DFT results

| compound | symmetry | system | theory | remark | result |
|---|---|---|---|---|---|
| Al₃Ni₂ | P3̄m1, no. 164 | Ti diffusion via vacancies, substituting for Al, as a complex with a vacant Al site | DFT-r2SCAN | not checked against measurements; an upper bound; activation energies built on it missed their lab check | migration barrier (within the (001) plane) 0.89 eV; upper bound on the migration barrier (in all three dimensions) 1.18 eV; top of the highest hop in which the guest moves (above the lowest guest-vacancy pair) 0.67 eV |
| P_Si defect near the interface of a HfO₂/SiO₂ stack on Si-strained Si₀.₇₅Ge₀.₂₅(001) | - | 2.1 Å beneath interface 1 in Si₀.₇₅Ge₀.₂₅, upper (001) Si₀.₇₅Ge₀.₂₅–SiO₂ interface | DFT-r2SCAN | one site in one model; shallow levels aren't counted; includes a wider rearrangement of the stack | stable charge with the Fermi level at the VBM of Si0.75Ge0.25 1 e; stable charge with the Fermi level at the CBM of Si0.75Ge0.25 0.00 e |